Computed values

According to r²SCAN, La2TiPdAs2O2 (P-4m2) has a shear modulus of elasticity of 40.5 GPa, a Young's modulus E of 105 GPa, a Poisson's ratio of 0.30, a D_calc of 6.65 g/cm^3, a bulk modulus of elasticity of 85.1 GPa and a universal anisotropy index A^U of 0.48.

According to r²SCAN, Sr2MgSnS5 (Cmc21) has a shear modulus of elasticity of 23.4 GPa, a Young's modulus E of 59.6 GPa, a Poisson's ratio of 0.27, a D_calc of 3.67 g/cm^3, a bulk modulus of elasticity of 41.7 GPa and a universal anisotropy index A^U of 0.82.

At the r2SCAN+rVV10 level, Sr2ZnAsP (Cmc21) shows a shear modulus of elasticity of 30.8 GPa, a Young's modulus E of 77.0 GPa, a Poisson's ratio of 0.25, a D_calc of 4.45 g/cm^3, a bulk modulus of elasticity of 50.5 GPa and a universal anisotropy index A^U of 0.52.

According to r²SCAN, Y2CrZnAs2O2 (P-4m2) has a shear modulus of elasticity of 41.2 GPa, a Young's modulus E of 106 GPa, a Poisson's ratio of 0.29, a D_calc of 5.75 g/cm^3, a bulk modulus of elasticity of 82.9 GPa and a universal anisotropy index A^U of 0.67.

At the r²SCAN level, V3Ru (Immm) shows a shear modulus of elasticity of 98.0 GPa, a Young's modulus E of 259 GPa, a Poisson's ratio of 0.32, a D_calc of 8.01 g/cm^3, a bulk modulus of elasticity of 239 GPa and a universal anisotropy index A^U of 0.41.

According to r²SCAN, Y(IO3)3 (P21/c) has a shear modulus of elasticity of 24.4 GPa, a Young's modulus E of 56.7 GPa, a Poisson's ratio of 0.16, a D_calc of 5.15 g/cm^3, a bulk modulus of elasticity of 25.7 GPa and a universal anisotropy index A^U of 0.80. Experimentally, Y(IO3)3 (phase not stated) has a density of 5.26 g/cm³ (calculated X-ray density).

According to r²SCAN, Mg3Ag4Al (R-3m) has a shear modulus of elasticity of 35.5 GPa, a Young's modulus E of 92.8 GPa, a Poisson's ratio of 0.31, a D_calc of 6.34 g/cm^3, a bulk modulus of elasticity of 80.2 GPa and a universal anisotropy index A^U of 2.6.

At the r2SCAN+rVV10 level, C7H6N4Zn (C2/c) shows a shear modulus of elasticity of 5.4 GPa, a Young's modulus E of 14.8 GPa, a Poisson's ratio of 0.37, a D_calc of 1.67 g/cm^3, a bulk modulus of elasticity of 15.2 GPa and a universal anisotropy index A^U of 2.8.

At the r2SCAN+rVV10 level, Ag2ZnSiTe4 (I-42m) shows a shear modulus of elasticity of 15.9 GPa, a Young's modulus E of 43.2 GPa, a Poisson's ratio of 0.36, a D_calc of 5.78 g/cm^3, a bulk modulus of elasticity of 50.1 GPa and a universal anisotropy index A^U of 0.70.

According to r2SCAN+rVV10, ordered Hg0.8Zn0.2Te (R3m) has a shear modulus of elasticity of 14.5 GPa, a Young's modulus E of 39.3 GPa, a Poisson's ratio of 0.35, a D_calc of 7.49 g/cm^3, a bulk modulus of elasticity of 44.5 GPa and a universal anisotropy index A^U of 1.1.

At the r2SCAN+rVV10 level, C12H8Cl3NO2S (P-1) shows a shear modulus of elasticity of 4.2 GPa, a Young's modulus E of 11.1 GPa, a Poisson's ratio of 0.33, a D_calc of 1.71 g/cm^3, a bulk modulus of elasticity of 10.4 GPa and a universal anisotropy index A^U of 4.7.

At the r2SCAN+rVV10 level, C6H8CoO4 (C2/c) shows a shear modulus of elasticity of 16.0 GPa, a Young's modulus E of 41.8 GPa, a Poisson's ratio of 0.31, a D_calc of 2.00 g/cm^3, a bulk modulus of elasticity of 33.2 GPa and a universal anisotropy index A^U of 2.2.

According to r²SCAN, Sc3TaMn8 (P1) has a shear modulus of elasticity of 73.0 GPa, a Young's modulus E of 164 GPa, a Poisson's ratio of 0.13, a D_calc of 6.58 g/cm^3, a bulk modulus of elasticity of 73.0 GPa and a universal anisotropy index A^U of 0.07.

According to r2SCAN+rVV10, vacancy-ordered double perovskite Rb2PtI6 has a shear modulus of elasticity of 7.6 GPa, a Young's modulus E of 19.8 GPa, a Poisson's ratio of 0.30, a D_calc of 5.36 g/cm^3, a bulk modulus of elasticity of 16.1 GPa and a universal anisotropy index A^U of 0.85.

At the r²SCAN level, Ti4VCo5 (P4/mmm) shows a shear modulus of elasticity of 91.3 GPa, a Young's modulus E of 232 GPa, a Poisson's ratio of 0.27, a D_calc of 6.82 g/cm^3, a bulk modulus of elasticity of 169 GPa and a universal anisotropy index A^U of 0.01.

According to r²SCAN, TlBa2PrCu2O7 (P4/mmm) has a shear modulus of elasticity of 57.6 GPa, a Young's modulus E of 148 GPa, a Poisson's ratio of 0.28, a D_calc of 7.43 g/cm^3, a bulk modulus of elasticity of 111 GPa and a universal anisotropy index A^U of 0.18.